DFT results

| Compound | Space group | Method | Result |
|---|---|---|---|
| InMnPd$_{14}$ | P4/mmm | DFT-r2SCAN | field gradient Vzz (Mn) -0.50 ×10²¹ V/m²; field gradient's asymmetry (Mn) 0.00; quadrupole coupling size (Mn) 3.95 MHz; highest NQR line (Mn) 1.19 MHz; field gradient Vzz (In) -0.65 ×10²¹ V/m²; field gradient's asymmetry (In) 0.00 |
| AsS$_{3}$Si | C2/m | r2SCAN+rVV10 | field gradient Vzz (Si) -0.33 ×10²¹ V/m²; field gradient's asymmetry (Si) 0.50; field gradient Vzz (As) -18.7 ×10²¹ V/m²; field gradient's asymmetry (As) 0.20; quadrupole coupling size (As) 141 MHz; highest NQR line (As) 70.7 MHz |
| Zr3RhPdAuZn3 | P-6 | DFT-r2SCAN | field gradient Vzz (Zr) 2.96 ×10²¹ V/m²; field gradient's asymmetry (Zr) 0.60; quadrupole coupling size (Zr) 12.6 MHz; highest NQR line (Zr) 3.56 MHz; field gradient Vzz (Rh) 15.6 ×10²¹ V/m²; field gradient's asymmetry (Rh) 0.00 |
| Pd$_{2}$Sc$_{3}$Y$_{2}$ | C2/m | DFT-r2SCAN | field gradient Vzz (Y) -3.48 ×10²¹ V/m²; field gradient's asymmetry (Y) 0.89; field gradient Vzz (Pd) -8.99 ×10²¹ V/m²; field gradient's asymmetry (Pd) 0.77; quadrupole coupling size (Pd) 143 MHz; highest NQR line (Pd) 39.4 MHz |
| C$_{14}$H$_{10}$F$_{4}$I$_{2}$N$_{6}$ | P2$_{1}$/c | r2SCAN+rVV10 | field gradient Vzz (I) 131 ×10²¹ V/m²; field gradient's asymmetry (I) 0.04; quadrupole coupling size (I) 2176 MHz; highest NQR line (I) 653 MHz |
| PdPt$_{2}$V | P4/mmm | DFT-r2SCAN | field gradient Vzz (V) -0.66 ×10²¹ V/m²; field gradient's asymmetry (V) 0.00; quadrupole coupling size (V) 0.829 MHz; highest NQR line (V) 0.178 MHz; field gradient Vzz (Pd) -3.44 ×10²¹ V/m²; field gradient's asymmetry (Pd) 0.00 |
| NScSnTi | P6$_{3}$mc | DFT-r2SCAN | field gradient Vzz (Sc) 1.50 ×10²¹ V/m²; field gradient's asymmetry (Sc) 0.00; quadrupole coupling size (Sc) 7.97 MHz; highest NQR line (Sc) 1.71 MHz; field gradient Vzz (Ti) 0.99 ×10²¹ V/m²; field gradient's asymmetry (Ti) 0.00 |
| MgMnV2O6 | C2/c | r2SCAN+U | field gradient Vzz (Mg) -0.96 ×10²¹ V/m²; field gradient's asymmetry (Mg) 0.44; quadrupole coupling size (Mg) 4.63 MHz; highest NQR line (Mg) 1.34 MHz; field gradient Vzz (Mn) -2.01 ×10²¹ V/m²; field gradient's asymmetry (Mn) 0.74 |
| NReTc$_{2}$ | P$\bar{6}$m2 | DFT-r2SCAN | field gradient Vzz (Re) -7.37 ×10²¹ V/m²; field gradient's asymmetry (Re) 0.00; quadrupole coupling size (Re) 346 MHz; highest NQR line (Re) 104 MHz; field gradient Vzz (Tc) -4.92 ×10²¹ V/m²; field gradient's asymmetry (Tc) 0.00 |
| Se$_{3}$SiSn | P$\bar{3}$1m | r2SCAN+rVV10 | field gradient Vzz (Sn) 0.25 ×10²¹ V/m²; field gradient's asymmetry (Sn) 0.00; field gradient Vzz (Si) -2.96 ×10²¹ V/m²; field gradient's asymmetry (Si) 0.00; field gradient Vzz (Se) 17.5 ×10²¹ V/m²; field gradient's asymmetry (Se) 0.63 |
| sodium tetrahydridogallate | Cmcm | DFT-r2SCAN | field gradient Vzz (Na) -0.24 ×10²¹ V/m²; field gradient's asymmetry (Na) 0.78; quadrupole coupling size (Na) 0.592 MHz; highest NQR line (Na) 0.325 MHz; field gradient Vzz (Ga) 1.45 ×10²¹ V/m²; field gradient's asymmetry (Ga) 0.79 |
| zeta-MnZn$_{13}$ | - | DFT-r2SCAN | field gradient Vzz (Mn) -4.18 ×10²¹ V/m²; field gradient's asymmetry (Mn) 0.13; quadrupole coupling size (Mn) 33.4 MHz; highest NQR line (Mn) 9.97 MHz |
| Bi$_{2}$NaPaS$_{6}$ | R3 | r2SCAN+rVV10 | field gradient Vzz (Na) 0.29 ×10²¹ V/m²; field gradient's asymmetry (Na) 0.00; quadrupole coupling size (Na) 0.739 MHz; highest NQR line (Na) 0.370 MHz; field gradient Vzz (Pa) 4.96 ×10²¹ V/m²; field gradient's asymmetry (Pa) 0.00 |
| octalithium stannate | R$\bar{3}$ | DFT-r2SCAN | field gradient Vzz (Sn) -1.50 ×10²¹ V/m²; field gradient's asymmetry (Sn) 0.00; field gradient Vzz (O) 5.15 ×10²¹ V/m²; field gradient's asymmetry (O) 0.21; quadrupole coupling size (O) 3.19 MHz; highest NQR line (O) 0.949 MHz |
| Na$_{2}$HPO$_{3}$·5H$_{2}$O | Pmn2$_{1}$ | r2SCAN+rVV10 | field gradient Vzz (P) 0.78 ×10²¹ V/m²; field gradient's asymmetry (P) 0.91 |
| PdPtZn | I4mm | DFT-r2SCAN | field gradient Vzz (Pd) 2.47 ×10²¹ V/m²; field gradient's asymmetry (Pd) 0.00; quadrupole coupling size (Pd) 39.4 MHz; highest NQR line (Pd) 11.8 MHz; field gradient Vzz (Zn) -1.51 ×10²¹ V/m²; field gradient's asymmetry (Zn) 0.00 |